First-principles data

| Crystal | Symmetry | Method | Result |
|---|---|---|---|
| Na2Y2PaS6 (sodium yttrium protactinium sulfide) | C2/m, No. 12 | r2SCAN+rVV10 | sizes of spin moments (with spin-orbit coupling, Pa) 0.81 μB; net spin moment (with spin-orbit coupling) 0.93 μB per formula unit |
| K3SmF6 | P21/c | r²SCAN | hole mass (at 2° from the normal to the ab plane) 21 m_e; hole mass (along b) 43 m_e |
| La4GeAs2 | I-42d | r2SCAN+rVV10 | mean interband ε2 from 800 to 2500 nm 15 |
| intermetallic LaRuZn2 | Pnma, No. 62 | r²SCAN | bulk modulus 86 GPa |